Task: estimate the r2SCAN+D3(BJ) result for Ba2SrB2O6 in C2/m, no. 12 (remark: doubtful).
Answer: directionally averaged hole effective mass (harmonic mean) 1.933 m₀

Q: What does DFT (PBEsol) give for the (110) face of V4Mo5 in I4/mmm, no. 139 (19.4 Å thick)?
A: The density of states within about 0.2 eV of the Fermi energy is 0.716 states/eV per atom.